DFT (r2SCAN) predicts that CoTaSi (space group #62) (no spin) has a shear modulus G of 150 GPa and an elastic modulus of 377 GPa.

r2SCAN+rVV10 predicts that PaNa₃Se₄ (space group #13) has a crystallographic density Dx of 5.00 g cm⁻³, a ΔE vs. competing phases of -84 meV per atom and an atomization energy per atom of 4.16 eV/atom.